Calculated properties

## In6Ba in P4/nbm
DFT (r2SCAN) results
density: 6.56 g/cm³
energy above competing phases: 36 meV/atom
cohesive energy: 2.68 eV/atom
states at Fermi level: 0.27 per eV per atom

## Lu2Sn2O7 in Fd-3m, (111) surface
DFT (r2SCAN) results
remark: may be polar
surface energy: 1.56 J/m²

## NaCu2NbS4 in Ama2
DD-r2SCANH with spin-orbit coupling results
calculated band gap: 3.29 eV

## Ba2LiNa6 in C2/m
r2SCAN+rVV10 results
density: 1.85 g/cm³
energy above competing phases: 16 meV/atom
cohesive energy: 1.42 eV/atom
states at Fermi level: 0.59 per eV per atom

## Mg2GeSiN4 in Pmn21
r2SCANh results
volume: 11.0 Å³ per atom

## SnUTe4 in Cmc21
r2SCAN+rVV10 results
density: 6.98 g/cm³
energy above competing phases: 35 meV/atom
cohesive energy: 3.85 eV/atom

## Nb4KSb5O18 in Cm
r2SCAN+rVV10 results
net moment: 0.00 μB per atom

## LuNdO3 in Pnma
r2SCAN+rVV10 results
remark: 4f moments left out
net moment: 0.00 μB per atom

## In2Zn2O5 in R3m
hybrid DFT (HSE06) results
volume: 12.9 Å³ per atom

## GaNi3Pr2 in R-3m
DFT (r2SCAN) results
remark: 4f moments left out
net moment: 0.00 μB per atom

## In15BTe8S16 in Cm
HSEsol results
calculated band gap: 2.38 eV

## Ga2FeHf6 in P-62m
DFT (r2SCAN) results
density: 12.19 g/cm³
energy above competing phases: 33 meV/atom
cohesive energy: 5.71 eV/atom
states at Fermi level: 1.00 per eV per atom

## GaCo2Ho2 in Immm
DFT (r2SCAN) results
bulk modulus: 92 GPa

## InAg2Er6 in Immm
DFT (r2SCAN) results
density: 9.17 g/cm³
energy above competing phases: 40 meV/atom
states at Fermi level: 0.88 per eV per atom

## TaIrO4 in I41md
r2SCAN+rVV10, without spin-orbit coupling, over all directions results
mean electron mass: 2.22 electron masses

## Hf44ScB90 in Cmmm
DFT (r2SCAN) results
volume: 9.9 Å³ per atom

## La2Sr2O5 in Cmcm
DFT (r2SCAN) results
density: 5.62 g/cm³
energy above competing phases: 57 meV/atom
cohesive energy: 6.16 eV/atom

## Ti3CrSe8 in R-3m
r2SCAN+rVV10 results
density: 5.16 g/cm³
energy above competing phases: 20 meV/atom
cohesive energy: 4.47 eV/atom
states at Fermi level: 0.32 per eV per atom

## (100) Ru2ZrHf surface in Fm-3m
DFT (r2SCAN) results
surface energy: 2.54 J/m²

## NbTiC2 in C2/m
DFT (r2SCAN) results
net moment: 0.00 μB per atom

## PdMg4Ca7O12 in P3m1
PBE0 results
largest atomic moment: 1.30 μB
magnetisation: 0.00 T

## Cu2SiTe3 in Imm2
hybrid DFT (HSE06) results
volume: 26.3 Å³ per atom

## Ba4FePaO8 in Cmmm
DFT (r2SCAN) results
largest atomic moment: 3.93 μB
magnetisation: 0.00 T
lead of parallel spins over the best other order: -3 meV per magnetic atom

## W8Nb2Ta in C2/m
RPBE results
remark: +2.37 eV and +2.90 eV on other faces
adsorption energy of C less that of O by RPBE: 2.37 eV